First-principles data

Within HSE06 ΔSCF on r2SCAN geometries, an O atom (neighbours Zn at 1.91 Å (which has 3 O), In at 2.10 Å (5 O), In at 2.10 Å (4 O); 2.87 Å from the defect) at an O vacancy (charge 0; the missing O was bonded to 2 In, 1 Ga and 1 Zn; nearest metals Zn at 1.8 Å, Ga at 1.9 Å, In at 2.6 Å, In at 2.6 Å and Ga at 3.3 Å) in a-InGaZnO4 at a low density of 4.75 g/cm³ (remark: not checked against measurements; a learned potential made the glass) is found to have an O 1s core-level shift (CLS) from the mean O binding energy in the pristine film of 0.19 eV.